Computed values

Task: estimate the harmonic transition-state theory on r2SCAN+rVV10//rev-vdW-DF2 result for HCOOH* → HCO* + OH* on Mo(110) precovered with 10.7 O atoms/nm² (supercell area of 1.12 nm²) (remark: the same calculation in rev-vdW-DF2 missed its lab check on clean surfaces' barriers; the layer has a lower arrangement that the search missed; the barrier may be far too high, as the path may not begin at the reactant's lowest pose; counts from the reactant's rearranged layer; the top may be too high, as its layer is in a higher form than the reactant's; any barrier to entering the layer is left out).
Answer: log10 of the reactive uptake coefficient at 300 °C, excluding site blocking by the layer -0.7

Q: What does harmonic transition-state theory on RPBE//rev-vdW-DF2 give for Si₂H₆* decomposition to SiH₃SiH₂* and H* on the (0001) face of ruthenium carrying 1.9 acetylacetonate groups per square nanometer (1.59 nm² cell, acac: acetylacetonate)?
A: The log10 of the reactive uptake coefficient at 300 °C, excluding site blocking by the layer is 0.0.